First-principles data

fluorinated m-HfO2(-111) at a coverage of 18.3 F atoms nm⁻², surface F atom (bonded to 2 Hf; 1.4 Å below the adsorbate-free surface's top heavy atom) beside intact adsorbed Sn(NMe2)4, adsorbed at an areal density of 0.76/nm²; PBEsol ΔSCF on r2SCAN+rVV10 geometries (remark: its lab check passed, but had no case like this; the surface is metastable, as it has a lower form; a bond of the surface opens); F 1s BE (vs. E_vac of the adsorbate-free surface, one-point calibration to experiment): 692.90 eV